Simulation summary

When Li on Ga's site in zinc-blende GaP (space group F-43m) (charge -1, spin 1/2, about C3v symmetry) is calculated with r2SCAN on HSE06 geometries, the total net spin on gallium atoms is 0.06 electrons, the total net spin on lithium atoms is 0.05 electrons and the total net spin on phosphorus atoms is 0.89 electrons. We ran HSE on the N_i-P_N associate in GaN (gallium nitride) (q = 0, S = 1/2, approximate Cs symmetry) and found that its total net spin on gallium atoms is 0.07 electrons, its total net spin on nitrogen atoms is 0.33 electrons and its total net spin on phosphorus atoms is 0.60 electrons. When Re_Ga in monoclinic Ga2O3 (+3 charge state, spin-1/2, at the Ga site with 6 O neighbors at an average distance of 2.00 Å, near-Cs symmetry) is calculated with r2SCAN on HSE06 geometries, the total net spin on gallium atoms is 0.05 electrons, the total net spin on oxygen atoms is 0.22 electrons and the total net spin on rhenium atoms is 0.73 electrons.